compound  space group  system  functional  result
tetragonal W$_{3}$Si$_{4}$  No. 139  -  r²SCAN  energy of formation -0.26 eV/atom
tetragonal ThTcRuP$_{2}$  No. 119  (0 0 1) surface plane  RPBE  adsorption energy of N by RPBE -0.96 eV
fcc LaH$_{3}$  -  (1 1 1) surface plane  r2SCAN+rVV10  ionization energy 3.43 eV
ZrOsGe  Pnma  interstitial O  r²SCAN  binding energy of one added O atom 2.06 eV; volume that one added O atom takes up 7.6 Å³; change of the cell's net moment with one O atom added 0.00 μB